First-principles data

compound & space group & system & functional & defect acceptor level above the VBM (DD-RSH-CAM) [eV] & distance of the deepest charge transition level from the closer band edge, calculated with DD-RSH-CAM [eV] \\
\hline
ZnIn$_{2}$SnAs$_{4}$ & I$\bar{4}$2m, No. 121 & In antisite on the Sn site & the study of a defect in DD-RSH-CAM (with r2SCAN+rVV10's lattice and size correction) & 0.20 & 0.20 \\